First-principles data

r2SCAN+rVV10 predicts that the (110) surface of MgS (space group F-43m) has a VBM depth below vacuum of 6.6 eV.